r2SCAN meta-GGA run on Zr2SrN3 (#194), (0001) surface plane finished: specific surface energy = 1.12 J m⁻²